First-principles data

r2SCAN+D4 run on Hg3F2 (I4/mmm) finished: formation energy = -1.03 eV/atom
optB86b-vdW run on Ho(OH)2Cl (P21/m) finished: formation energy = -2.25 eV/atom
r2SCANh run on WSeS (tungsten sulfoselenide) (R3m) finished: formation energy = -0.76 eV/atom
r2SCAN+U run on Li2VO2F (lithium vanadium oxyfluoride) (C2/m) finished: formation energy = -2.66 eV/atom